Simulation summary

At the ωB97M-V/SMD//B3LYP-D4 level, the intermediate in the aqueous cleavage of the In-As bond of In(OH)2(H2O)-AsH2 (a cluster model of InAs) by acid hydrolysis with H3O⁺ (no further explicit waters, etchant at 1 mol/L, hydrolysis; at this point: with the bond whole and no new group other than water on the metal) shows a Wiberg bond index of the In–As bond to the leaving group of 0.62, an IAO charge on the central In atom of 1.49 e and an IAO partial charge of the leaving arsenic atom of 0.34 e.